{"compound": "HgS", "space_group": "P63mc", "method": "LDA", "lowest optical-branch frequency at the BZ center (negative for an imaginary mode) [cm^-1]": 21.57}
{"compound": "B4AlNAs4", "space_group": "R3m", "method": "GFN1-xTB (tight binding)", "calculated lowest direct band-gap energy E_dir [eV]": 1.141}
{"compound": "ZrSe2", "space_group": "P-3m1", "system": "-1% uniaxial strain along [1-100]", "method": "LDA", "energy relative to the unstrained structure [meV/atom]": 0.848, "uniaxial normal stress (compression negative) [GPa]": -1.154}
{"compound": "Mg3AlGaO6", "space_group": "R3m", "method": "GGA-PBE", "calculated energy gap [eV]": 3.07}